orthorhombic NiV2O6 [Amm2], (010)-oriented surface, 8.0 Å film / r2SCAN+rVV10 / E_surf: 0.7 J m-2
cubic Cs2RbScF6 [Fm-3m], (110)-oriented surface, 9.9 Å film / PBEsol / E_surf: 0.3 J m-2
hexagonal InBi [P-6m2], (11-20)-oriented surface, 5.1 Å film / r²SCAN / E_surf: 0.3 J m-2
trigonal Sr2LaTe3 [P-3m1], (11-20)-oriented surface, 9.2 Å film / HSE06 (remark: doubtful: it includes the strain energy of another functional's geometry) / E_surf: 0.6 J m-2
trigonal TiWN2 [P3m1], (11-20)-oriented surface, 4.6 Å film / HSE06 (remark: doubtful: it includes the strain energy of another functional's geometry) / E_surf: 1.3 J m-2
monoclinic Ca2Bi3 [C2/m], (110)-oriented surface, 12.0 Å film / r²SCAN / E_surf: 0.4 J m-2
rhombohedral Ru2Ni3Cu2 [R-3m], (11-20)-oriented surface, 6.5 Å film / r2SCAN+rVV10 (remark: doubtful: it includes the strain energy of another functional's geometry) / E_surf: 2.6 J m-2
monoclinic V5Pd7 [C2/m], (100)-oriented surface, 4.1 Å film / PET-OMat-S (machine-learned potential) / E_surf: 2.0 J m-2
tetragonal LaPd4Sn2 [P42/mnm], (001)-oriented surface, 8.5 Å film / rev-vdW-DF2 (remark: doubtful: it includes the strain energy of another functional's geometry) / E_surf: 1.3 J m-2
tetragonal CoNiCu3 [I4mm], (110)-oriented surface, 7.0 Å film / PBEsol / E_surf: 2.2 J m-2
cubic NaRhF6 [Fm-3m], (001)-oriented surface, 12.5 Å film / r2SCAN+rVV10 (remark: doubtful: it includes the strain energy of another functional's geometry) / E_surf: 0.1 J m-2
tetragonal SrCaO2 [P4/mmm], (110)-oriented surface, 12.4 Å film / HSE06 / E_surf: 0.5 J m-2